1. SnSiGe2 (space group R-3m), +2.25% biaxial strain in the (0001) plane: TPSS electronic density of states near the Fermi level (within about 0.2 eV) 0.143 states/eV per atom
2. Cd4 S3 Se3 Zn2 (space group P3m1, #156): PET-OMAD-S (machine-learned potential) Hill shear modulus 18.62 GPa, Young's modulus E in the Hill approximation 50.44 GPa, elastic stiffness coefficient c11 80.13 GPa, elastic stiffness coefficient c12 46.27 GPa, elastic stiffness coefficient c13 40.90 GPa, elastic stiffness coefficient c33 106.3 GPa
3. Ge1 O6 Si2 (space group C222, #21), +3% strain applied along the [010] axis: revTPSS computed bandgap 4.82 eV
4. Co1 Ni1 (space group P4/nmm, #129): LDA total magnetic moment per atom 1.08 μB per atom; vs measured: Co0.5Ni0.5 (alloy, Fm-3m): saturation moment per atom 1.14 μB